DFT results

Task: estimate the LAK on r2SCAN geometries result for an O atom (neighbours In at 2.07 Å (which has 5 O), In at 2.08 Å (5 O), In at 2.11 Å (5 O); 2.34 Å from the defect) at interstitial H (charge -1; as H on metal; nearest metals In at 1.8 Å, In at 2.1 Å, In at 2.3 Å, In at 2.8 Å and In at 3.5 Å) in amorphous indium-gallium oxide (3:1 In:Ga) (remark: such values missed their lab check; a learned potential made the glass; usually not the lowest form at this charge).
Answer: quadrupole coupling C_Q of ¹⁷O 5.68 MHz and field-gradient asymmetry η 0.40

Q: What does HSE06 on r2SCAN geometries give for an O atom (bonded to 4 In; 3.36 Å from the defect) at an O vacancy holding two H (charge +2; as one H on metal and a hydroxyl; the missing O was bonded to 2 In and 2 Zn; nearest metals Zn at 1.9 Å, In at 2.1 Å, Zn at 2.6 Å, In at 3.0 Å and In at 3.6 Å) in amorphous indium-zinc oxide (1:1 In:Zn) (remark: such values missed their lab check; a learned potential made the glass)?
A: The quadrupole coupling C_Q of ¹⁷O is -2.57 MHz.

Task: estimate the r2SCAN meta-GGA result for Pt migration by the interstitial mechanism in ZrB2 in P6/mmm (remark: not checked against measurements; may not be converged with the cell's size; a lower path may be missing).
Answer: solution energy at the highest saddle (against bulk Pt) 11.52 eV

Task: estimate the r2SCAN+rVV10 with HSE06 band edges result for interstitial Pd in Ge4SeS3 in P-1 (an ordered alloy, in the growth that favours it most, with chemical potentials relative to the elements of -0.94 eV for Pd) (remark: a lower state may be missing; not converged with the cell's size; not checked against measurements).
Answer: formation energy with Fermi level at valence band top (charge +3) 1.03 eV

Task: estimate the LAK ΔSCF on r2SCAN geometries result for an O atom (neighbours Zn at 1.95 Å (which has 4 O), Ga at 2.15 Å (5 O), In at 2.18 Å (6 O), In at 2.24 Å (6 O); 3.5 Å from the defect) at an O vacancy (charge 0; the missing O was bonded to 2 Ga and 1 Zn; nearest metals Ga at 1.3 Å, Zn at 1.9 Å, Ga at 2.7 Å, Zn at 2.8 Å and In at 3.4 Å) in amorphous oxide with a metal composition of In:Ga:Zn = 2:1:2 (remark: not checked against measurements; a learned potential made the glass; includes a lasting rearrangement of the glass).
Answer: core-level O 1s binding-energy shift (relative to its element's mean in the defect-free film) -0.02 eV

Q: What does harmonic transition-state theory on r2SCAN+rVV10//rev-vdW-DF2 give for the reaction Rh(EtCp)(cod)* → Rh(EtCp)* + cod* on Rh(211) precovered with 7.9 O per nm² (1.78 nm² cell, cod: 1,5-cyclooctadiene) (remark: the same calculation in rev-vdW-DF2 missed its lab check on clean surfaces' barriers; the layer rearranges into a higher form than its reference, and a lower one may exist; DFT didn't follow the whole path; the slab's lower magnetic state isn't used; may be too fast, as any rise to the separated fragments isn't counted)?
A: The log10 of the forward rate constant in s⁻¹ (200 °C) is -0.9, the log10 of the forward rate constant in s⁻¹ (300 °C) is 1.7, the log10 of the forward rate constant in s⁻¹ (400 °C) is 3.6 and the log10 of the reaction probability per collision from the gas (300 °C, if the layer doesn't block it) is -0.7.

Task: estimate the LDA on r2SCAN+rVV10 geometries result for a zero-bias junction of FE Hf0.5Zr0.5O2(001) (Pca2_1) with O-terminated RuO2(100) on both sides (8 cation planes thick, ordered alloy, rutile RuO2 strained to fit the film, abrupt single-domain model, polarization counted from cubic fluorite, with 1/2 N added for each outermost cation at its top interface, polarized toward the top interface) (remark: the same calculation in HSE06 missed its lab check; sensitive to spin).
Answer: electron barrier (interface that the polarization points away from) 3.16 eV, electron barrier (interface that the polarization points toward) 2.85 eV, hole barrier (interface that the polarization points away from) 0.89 eV and hole barrier (interface that the polarization points toward) 1.19 eV

Q: What does HSE06 hybrid DFT give for a nearest-neighbor Al_C–Vac_C pair in diamond (C) (net spin 0 μB at charge +1 and 1 μB at charge 0) (remark: from an extrapolated curve; such barriers missed their lab check, and real ones can be far lower)?
A: The classical capture barrier from the configuration-coordinate curves (hole capture at charge 0) is 1.13 eV.